At the HSE06 level, a substitutional Si impurity at the B site (Si_B) in Ba2AgB2O6 (C2/m, monoclinic) (site fraction 1/6) shows a mean density of states in a window of roughly ±0.4 eV centred on E_F of 0.006 states/eV per atom. According to HISS, CaCoGa4 (P2_1/m, monoclinic) has a mean density of states in a window of roughly ±0.4 eV centred on E_F of 0.349 states/eV per atom.